When B2 RuAl (uniaxial [001] strain of -2.4%) is calculated with TASK, the electronic density of states near the Fermi level (within about 0.2 eV) is 0.699 states/eV per atom, the Fermi velocity averaged over the Fermi surface is 6.278 10⁵ m/s, the orientationally averaged unscreened plasma frequency is 8.385 eV, the ħω_p,ab is 8.335 eV, the Drude plasma energy ħω_p along the c axis is 8.486 eV and the product of resistivity and electron mean free path, averaged over directions is 5.530 10⁻¹⁶ Ω m².